First-principles data

Calculations on polar o-Hf₀.₅Zr₀.₅O₂ co-doped on the cation sublattice with Al (6.25%) and Ta (6.25%) ((001) layer under equibiaxial strain of -2%, one Hf₁₄Zr₁₄Al₂Ta₂O₆₄ special quasi-random cell, domain-wall-free switching through Pbcm with oxygen displaced across the cation layers) with r2SCAN (remark: not checked against measurements) yield a transition-state energy for polarization switching, relative to the initial polar state of 137.9 meV per formula unit, an energy of the polarization-reversed state with respect to the starting state, for a fixed dopant arrangement of 2.6 meV per formula unit and a spontaneous polarization Ps (half the switched charge along c) of 71.8 μC/cm2.

With r2SCAN+rVV10, we obtain for polar o-Hf₀.₅Zr₀.₅O₂ co-doped on the cation sublattice with Sc (12.5%) and Mo (6.25%) (zero stress, one Hf₁₃Zr₁₃Sc₄Mo₂O₆₄ SQS supercell, coherent switching path through the t-phase) (remark: not checked against measurements) a transition-state energy for polarization switching, relative to the initial polar state of 35.3 meV per formula unit, an energy of the polarization-reversed state with respect to the starting state, for a fixed dopant arrangement of 4.0 meV per formula unit and a spontaneous polarization Ps (half the switched charge along c) of 49.8 μC/cm2.